Computed values

r²SCAN+rVV10 gives Ti₂P₄O₁₃S (P1, no. 1) an E_f of -2.48 eV/atom.